First-principles data

SeO2 (P212121), In substituting for Se, 1 in 8 by DD-r2SCANH (remark: doubtful) => calculated widest gap near the Fermi level 2.710 eV